DFT results

According to SevenNet-0 (machine-learned potential), boron at the carbon position (BC) in hexagonal Ti4ZnGeC2 (space group P-6m2) (substitution level 1/8) has a substitution energy E_sub of 1.37 eV.

According to r2SCAN+SOC, tantalum at the niobium position (TaNb) in cubic Nb3Ru (space group Pm-3n) (substitution level 1/24) (remark: doubtful: it includes the strain energy of another functional's geometry) has a substitution energy E_sub of -0.10 eV.

According to HSE06, Hf substituting for Co (site 1 of 2) in C14 TaCo2 (space group P63/mmc) (1 in 24) (remark: doubtful: it includes the strain energy of another functional's geometry) has a substitution energy E_sub of -0.01 eV.

According to r2SCAN+D3(BJ)-ATM, lithium at the zinc position (LiZn) (site 2 of 2) in triclinic ordered Cd0.2Hg0.4Zn0.4Te (space group P1) (substitution level 1/6) has a substitution energy E_sub of -0.47 eV.

According to LDA, Ir substituting for Rh in TaNbMoRh (space group F-43m) (1 in 8) (remark: doubtful: it includes the strain energy of another functional's geometry) has a substitution energy E_sub of -0.32 eV.

According to r²SCAN, mercury at the gallium position (HgGa) (site 2 of 3) in tetragonal In2Ga5Sb7 (space group I-4m2) (substitution level 1/10) has a substitution energy E_sub of 1.00 eV.

At the r²SCAN level, calcium at the iridium position (CaIr) in trigonal IrGe4 (space group P3121) (substitution level 1/6) shows a substitution energy E_sub of 2.30 eV.

At the OFR2 level, Hf substituting for Ta in TiTa2 (space group I4/mmm) (1 in 18) (remark: doubtful: it includes the strain energy of another functional's geometry) shows a substitution energy E_sub of 0.17 eV.

According to HSE06, lanthanum at the yttrium position (LaY) (next to 2 As and 4 Se) in tetragonal Y4AsSe3 (space group I4/mmm) (substitution level 1/16) (remark: doubtful: it includes the strain energy of another functional's geometry) has a substitution energy E_sub of -0.15 eV.

At the WC level, Cd substituting for Ag in La2AgP2O (space group C2/m) (1 in 6) (remark: doubtful: it includes the strain energy of another functional's geometry) shows a substitution energy E_sub of 0.32 eV.

At the PBEsol level, Mn substituting for Cu in Sr2Cu2SSeF2 (space group P4mm) (1 in 8) shows a substitution energy E_sub of 0.96 eV.

According to r2SCAN+rVV10, iodine at the tellurium position (ITe) (site 1 of 2) in rhombohedral Y8GeP3Te4 (space group R-3m) (substitution level 1/8) has a substitution energy E_sub of 0.81 eV.

According to PBEsol, fluorine at the nitrogen position (FN) (site 1 of 5) in monoclinic Ta5WCN5 (space group Pm) (substitution level 1/10) has a substitution energy E_sub of 1.87 eV.

At the HSE06 level, indium at the palladium position (InPd) in tetragonal CaPd2Zn2 (space group P4/mbm) (substitution level 1/12) (remark: doubtful) shows a substitution energy E_sub of 1.69 eV.

At the LDA level, sulfur at the selenium position (SSe) (site 1 of 3) in monoclinic La6BiSe5 (space group C2/m) (substitution level 1/15) (remark: doubtful: it includes the strain energy of another functional's geometry) shows a substitution energy E_sub of -0.54 eV.

According to SCAN, sulfur at the tellurium position (STe) in trigonal FrKAg2Te2 (space group P-3m1) (substitution level 1/8) (remark: doubtful: it includes the strain energy of another functional's geometry) has a substitution energy E_sub of 0.06 eV.

According to PBEsol, Pt substituting for Mn in MnAl6 (space group Cmcm) (1 in 6) has a substitution energy E_sub of -1.08 eV.

According to BLYP, hafnium at the niobium position (HfNb) (14-fold site) in trigonal Nb4W2Mo3 (space group P-3m1) (substitution level 1/16) (remark: doubtful: it includes the strain energy of another functional's geometry) has a substitution energy E_sub of 0.07 eV.

At the r²SCAN level, germanium at the oxygen position (GeO) (site 3 of 9) in triclinic Ba2Ru7O18 (space group P-1) (substitution level 1/18) shows a substitution energy E_sub of 2.55 eV.

At the TM level, cadmium at the gallium position (CdGa) in cubic Rh7Ga (space group Fm-3m) (substitution level 1/4) (remark: doubtful: it includes the strain energy of another functional's geometry) shows a substitution energy E_sub of 1.64 eV.

At the HSE06 level, Cu substituting for Ni (6-fold site) in Sr2CaNi7B2 (space group C2/m) (1 in 21) (remark: doubtful: it includes the strain energy of another functional's geometry) shows a substitution energy E_sub of -0.01 eV.

According to AM05, Sn substituting for Ti in TiS2 (space group I41/amd) (1 in 8) (remark: doubtful: it includes the strain energy of another functional's geometry) has a substitution energy E_sub of 3.43 eV.

According to r²SCAN, sulfur at the tellurium position (STe) in rhombohedral NiTe (space group R3m) (substitution level 1/15) has a substitution energy E_sub of -0.10 eV.

According to optB88-vdW, niobium at the tungsten position (NbW) in tetragonal W2B (space group I4/mcm) (substitution level 1/16) (remark: doubtful: it includes the strain energy of another functional's geometry) has a substitution energy E_sub of -0.47 eV.

At the r2SCAN+SOC level, silver at the rhodium position (AgRh) in tetragonal RhSn2 (space group I4/mcm) (substitution level 1/8) (remark: doubtful) shows a substitution energy E_sub of 1.62 eV.

According to LDA, germanium at the aluminum position (GeAl) in orthorhombic AlSi2O6 (space group C222) (substitution level 1/4) (remark: doubtful: it includes the strain energy of another functional's geometry) has a substitution energy E_sub of 2.12 eV.

At the rVV10 level, Zn substituting for Pt in Ti3Pt (space group Pm-3n) (1 in 8) (remark: doubtful: it includes the strain energy of another functional's geometry) shows a substitution energy E_sub of 1.99 eV.

According to HSE06, barium at the strontium position (BaSr) in antiferrodistortive SrTiO3 (substitution level 1/8) (remark: doubtful: it includes the strain energy of another functional's geometry) has a substitution energy E_sub of 0.29 eV.

At the PBEsol level, Au substituting for Zn in Cu4Zn4Al (space group I4/mmm) (1 in 12) shows a substitution energy E_sub of -0.38 eV.

According to r2SCAN+rVV10, antimony at the tellurium position (SbTe) (site 2 of 2) in trigonal NbWSe3Te (space group P3m1) (substitution level 1/6) has a substitution energy E_sub of 1.32 eV.

At the PET-OMat-S (machine-learned potential) level, cadmium at the indium position (CdIn) in rhombohedral SrInB2O6 (space group R-3) (substitution level 1/4) shows a substitution energy E_sub of 2.63 eV.

According to rev-vdW-DF2, W substituting for Sn in L12 Ni3Sn (space group Pm-3m) (1 in 8) (remark: doubtful: it includes the strain energy of another functional's geometry) has a substitution energy E_sub of -0.55 eV.